Within DFT-HSE06, a (101̄0)-oriented surface of Zn₂Sc₂O₅ [P3̄m1] (8.3 Å thick film) is found to have an electron affinity of 3.4 eV. A film with its surfaces parallel to the (101) planes of calcium chloride (around 14 angstroms thick, outermost chlorine swapped out for bromine) was studied in DFT-HSE06, where its electron affinity equals 2.0 eV. Within DFT-HSE06, a C-on-H substitution (C_H) in a sheet of LuHCl (1 in every 8 substituted) (remark: doubtful: the run may have ended in a false, metastable or unconverged electronic or spin state) is found to have an electron affinity of 3.6 eV. Within OFR2, a (110)-oriented surface of gallium tantalate [Pnc2] (8.5 Å thick film) is found to have an electron affinity of 4.7 eV.